MgPb4S2Se3 in P1; WC (remark: doubtful: it includes the strain energy of another functional's geometry); enthalpy of mixing ΔH_mix from the I4 end members Pb4MgS5 and Pb4MgSe5: 3.901 meV atom⁻¹